Q: What does r2SCAN give for tetragonal tungsten silicide?
A: The centre of the filled W d states is -3.43 eV.